DFT results

formula	system	theory	remark	core-level Ta 4f7/2 binding-energy shift (relative to the substrate's own line) [eV]
clean, distorted cubic TaN(100) surface	surface Ta atom (bonded to 5 N, and to Cl of the adsorbate; 0.5 Å below the adsorbate-free surface's top heavy atom) beside reacted HCl (split into Cl (on Ta) and H (on Ta)), coverage 0.65 per nm²	PBEsol ΔSCF on r2SCAN+rVV10 geometries	its lab check passed, but had no case like this; the thin slab distorts; the surface is metastable, as it has a lower form; the slab is probably too thin, so it may be 0.4 eV off; other products may be lower	0.02